Compound & Symmetry & Method & Result & experiment \\
\hline
Ni$_{5}$CuSi$_{2}$ & P4/mmm & PBE & volumetric mass density 7.83 g cm⁻³; E$_{hull}$ (compound itself excluded from the hull) 48 meV/atom; crystal binding energy relative to isolated atoms 4.94 eV per atom; D(E$_{F}$) 0.44 per eV per atom & - \\
NaBaScSi$_{2}$O$_{7}$ & P2$_{1}$/m & r²SCAN & volumetric mass density 3.87 g cm⁻³; E$_{hull}$ (compound itself excluded from the hull) -1 meV/atom; crystal binding energy relative to isolated atoms 6.23 eV per atom & - \\
MoCoNi$_{2}$ & I4/mmm & r²SCAN & volumetric mass density 9.76 g cm⁻³; E$_{hull}$ (compound itself excluded from the hull) 87 meV/atom; crystal binding energy relative to isolated atoms 4.87 eV per atom; D(E$_{F}$) 0.85 per eV per atom & - \\
TmIn$_{3}$ & Pm-3m & r²SCAN & volumetric mass density 8.90 g cm⁻³; E$_{hull}$ (compound itself excluded from the hull) -79 meV/atom; D(E$_{F}$) 0.46 per eV per atom & - \\
HoAl2 & P6/mmm & r²SCAN & volumetric mass density 5.92 g cm⁻³; D(E$_{F}$) 0.361 per eV per atom & HoAl2 (Fd-3m): density = 6.095 g/cm³ (X-ray density) \\
WSb$_{2}$O$_{6}$ & P2$_{1}$/c & r²SCAN & volumetric mass density 6.87 g cm⁻³; E$_{hull}$ (compound itself excluded from the hull) 12 meV/atom; crystal binding energy relative to isolated atoms 5.16 eV per atom & WSb2O6 (tungstibite, P21212): density = 6.9 g/cm³ (single crystal) \\
BaYCuPo$_{3}$ & Cmcm & r2SCAN+rVV10 & volumetric mass density 7.70 g cm⁻³; E$_{hull}$ (compound itself excluded from the hull) 13 meV/atom; crystal binding energy relative to isolated atoms 4.20 eV per atom & - \\
HfSi$_{2}$ & Fddd & r²SCAN & volumetric mass density 8.12 g cm⁻³; crystal binding energy relative to isolated atoms 5.72 eV per atom; D(E$_{F}$) 0.289 per eV per atom & HfSi2 (Cmcm): density = 8.02 g/cm³ \\